DFT results

At the DFT (r2SCAN) level, RhZnNaF<sub>6</sub> in P-31c shows an average Na Bader charge of 0.92 e, an average Zn Bader charge of 1.51 e, an average Rh Bader charge of 1.66 e and an average F Bader charge of -0.68 e.

At the DFT (r2SCAN) level, Pd<sub>8</sub>Fe<sub>2</sub>Cr in C2/m shows an average Cr Bader charge of 1.00 e, an average Fe Bader charge of 0.80 e and an average Pd Bader charge of -0.33 e.